First-principles data

Calculations on IrKSe2 (P-3m1) with DFT-r2SCAN yield a bulk elastic modulus of 65 GPa. With r2SCAN+rVV10, we obtain for InZnAgSe3 (C2221) a bulk elastic modulus of 59 GPa. With DFT-r2SCAN, we obtain for HfRu3B (Pm-3m) a bulk elastic modulus of 260 GPa. With DFT-r2SCAN, we obtain for TiScO (P-3m1) a bulk elastic modulus of 144 GPa. With DFT-r2SCAN, we obtain for GaInAg2Se4 (I-4) a bulk elastic modulus of 54 GPa. With DFT-r2SCAN, we obtain for BaLa2Fe2O7 (I4/mmm) a bulk elastic modulus of 159 GPa. Calculations on manganese orthotitanate (Mn2TiO4) (Pnma) with r2SCAN+U yield a bulk elastic modulus of 112 GPa. With DFT-r2SCAN, we obtain for Hf3AlC (Cmcm) a bulk elastic modulus of 151 GPa.